Sr2Pd6Sn (space group C2/m, No. 12); DFT (r2SCAN); mean separation ⟨d⟩ between palladium and its 9 closest neighbors: 2.877 Å